First-principles data

Calculations on C2H20CuLi2N6O22P6 [P-1] with r2SCAN+rVV10 yield a closest O–H contact distance of 0.97 angstrom, a closest N–H contact distance of 1.01 angstrom, a closest C–N contact distance of 1.33 angstrom, a closest P–O contact distance of 1.48 angstrom, a closest Li–O contact distance of 1.87 angstrom and a closest Cu–O contact distance of 1.94 angstrom. Calculations on C<sub>2</sub>H<sub>6</sub>N<sub>8</sub>O<sub>5</sub> [P-1] with r2SCAN+rVV10 yield a closest H–O contact distance of 1.00 angstrom, a closest H–N contact distance of 1.03 angstrom, a closest C–H contact distance of 1.07 angstrom, a closest O–N contact distance of 1.23 angstrom and a distance between nearest nitrogen atoms of 1.32 angstrom. Calculations on MgNiPdAl [F-43m] with DFT-r2SCAN yield a closest Mg–Ni contact distance of 2.61 angstrom, a closest Mg–Pd contact distance of 2.61 angstrom and a closest Ni–Al contact distance of 2.61 angstrom. Calculations on Ba<sub>2</sub>BiPaS<sub>6</sub> [C2/m] with r2SCAN+rVV10 yield a closest Pa–S contact distance of 2.62 angstrom, a closest Bi–S contact distance of 2.75 angstrom and a closest Ba–S contact distance of 3.12 angstrom. Calculations on CaCu<sub>2</sub>Zn<sub>10</sub> [Fmmm] with DFT-r2SCAN yield a distance between nearest copper atoms of 2.49 angstrom, a distance between nearest zinc atoms of 2.49 angstrom, a closest Cu–Zn contact distance of 2.50 angstrom and a closest Ca–Zn contact distance of 3.10 angstrom. Calculations on IrPdSi [Pnma] with DFT-r2SCAN yield a closest Ir–Si contact distance of 2.34 angstrom and a closest Pd–Si contact distance of 2.47 angstrom. With DFT-r2SCAN, we obtain for Nb<sub>2</sub>Ni<sub>2</sub>Sn [P4<sub>2</sub>/mnm] a distance between nearest nickel atoms of 2.44 angstrom, a closest Nb–Ni contact distance of 2.58 angstrom and a closest Ni–Sn contact distance of 2.72 angstrom. Calculations on Zr<sub>3</sub>BSe<sub>2</sub> [Fddd] with DFT-r2SCAN yield a closest Zr–B contact distance of 2.40 angstrom and a closest Zr–Se contact distance of 2.68 angstrom. With DFT-r2SCAN, we obtain for LiYGa<sub>4</sub> [P-6m2] a distance between nearest gallium atoms of 2.55 angstrom, a closest Li–Ga contact distance of 2.80 angstrom and a closest Y–Ga contact distance of 2.92 angstrom. Calculations on Ca<sub>2</sub>HfRh<sub>4</sub>As<sub>3</sub> [P-4m2] with DFT-r2SCAN yield a closest Rh–As contact distance of 2.43 angstrom, a closest Hf–Rh contact distance of 2.60 angstrom and a closest Ca–As contact distance of 3.09 angstrom. Calculations on Pd6Cu2Al [Fmmm] with DFT-r2SCAN yield a closest Pd–Cu contact distance of 2.55 angstrom and a closest Pd–Al contact distance of 2.56 angstrom. With r2SCAN+rVV10, we obtain for monoclinic K2ReS4 [P21/m, #11] a closest Re–S contact distance of 2.16 angstrom and a closest K–S contact distance of 3.13 angstrom. With DFT-r2SCAN, we obtain for Ba<sub>2</sub>Au<sub>3</sub>Sn<sub>4</sub>Sb [P-4m2] a closest Au–Sn contact distance of 2.72 angstrom, a closest Sn–Sb contact distance of 2.92 angstrom and a closest Ba–Sn contact distance of 3.72 angstrom. Calculations on TlSnHF<sub>6</sub> [P1] with DFT-r2SCAN yield a closest H–F contact distance of 1.04 angstrom, a closest Sn–F contact distance of 1.94 angstrom and a closest Tl–F contact distance of 2.70 angstrom. With DFT-r2SCAN, we obtain for Mg7Ni2In2 [Immm] a closest Mg–Ni contact distance of 2.66 angstrom, a closest Ni–In contact distance of 2.75 angstrom and a distance between nearest magnesium atoms of 2.78 angstrom. With DFT-r2SCAN, we obtain for Sc<sub>5</sub>Co<sub>2</sub>IrIn<sub>2</sub> [P4/mbm] a closest Sc–Co contact distance of 2.53 angstrom, a closest Sc–Ir contact distance of 2.79 angstrom and a closest Co–In contact distance of 2.96 angstrom. Calculations on Sr<sub>2</sub>Ag<sub>3</sub>Al<sub>4</sub>Si [P-4m2] with DFT-r2SCAN yield a closest Ag–Al contact distance of 2.63 angstrom, a closest Al–Si contact distance of 2.63 angstrom and a closest Sr–Ag contact distance of 3.35 angstrom. Calculations on Ba<sub>3</sub>Cu<sub>6</sub>Ga<sub>5</sub> [Immm] with DFT-r2SCAN yield a closest Cu–Ga contact distance of 2.49 angstrom, a distance between nearest copper atoms of 2.51 angstrom, a closest Ba–Cu contact distance of 3.31 angstrom and a distance between nearest barium atoms of 3.42 angstrom. Calculations on Hf<sub>2</sub>RhPt<sub>9</sub> [P4/mmm] with DFT-r2SCAN yield a closest Hf–Pt contact distance of 2.78 angstrom, a distance between nearest platinum atoms of 2.81 angstrom and a closest Rh–Pt contact distance of 2.81 angstrom. With DFT-r2SCAN, we obtain for calcite LuBO<sub>3</sub> a closest B–O contact distance of 1.38 angstrom and a closest Lu–O contact distance of 2.23 angstrom. Calculations on Cs2Pu2ZrS6 [C2/m] with r2SCAN+rVV10 yield a closest Zr–S contact distance of 2.60 angstrom, a closest Pu–S contact distance of 2.79 angstrom and a closest Cs–S contact distance of 3.45 angstrom. With DFT-r2SCAN, we obtain for MgHfB4 [P6/mmm] a distance between nearest boron atoms of 1.80 angstrom, a closest Hf–B contact distance of 2.49 angstrom and a closest Mg–B contact distance of 2.53 angstrom. Calculations on FeNi<sub>3</sub>As<sub>2</sub> [P-1] with DFT-r2SCAN yield a closest Ni–As contact distance of 2.31 angstrom and a distance between nearest iron atoms of 2.38 angstrom. Calculations on TlS2IO8 [C2/m] with DFT-r2SCAN yield a closest S–O contact distance of 1.44 angstrom, a closest I–O contact distance of 2.15 angstrom and a closest Tl–O contact distance of 2.84 angstrom.